Simulation summary

Calculations on Pt migration by the vacancy mechanism in WC in P-6m2 (on C's site, paired with a vacancy of C) with RPBE on r2SCAN geometries (remark: not checked against measurements; the host rearranges differently round the pair and the lone vacancy) yield a solute–vacancy binding enthalpy at 0 K (positive when the pair is bound) of 1.09 eV.
Calculations on a C atom (in C6H18N3Zr; bonded to 3 H and N; C-N 1.47 Å) of the adsorbed product of the step Zr(NMe2)4 → Zr(NMe2)3* + NMe2* on bare Ge(100) slab with p(2×2) dimer buckling (coverage 0.78 per nm²) with r2SCAN ΔSCF on r2SCAN+rVV10 geometries (remark: its lab check passed, but had no case like this; the product may have lower forms) yield a C 1s BE (vs. E_vac of the adsorbate-free surface, one-point calibration to experiment) of 290.94 eV.